Calculated properties

DFT (r2SCAN) run on Mg3Al2P4 (space group C2/c), at 6 GPa finished: hole effective mass mh* harmonically averaged over directions = 0.477 m_e
DFT (r2SCAN) run on nickeline (NiAs), (10-10)-plane biaxial strain: +1.5% finished: wavenumber of the lowest-lying optical phonon at the Brillouin zone centre (negative if imaginary) = 111.1 cm-1
PET-OMat-S (machine-learned potential) run on Rh2CoGe (space group I4/mmm) finished: formation enthalpy = -0.2 eV atom⁻¹
evGW0@r2SCAN run on BiNS2F6 (space group Cmmm), shear strain of +0.75% between the [100] and [010] directions finished: calculated bandgap = 5.6 eV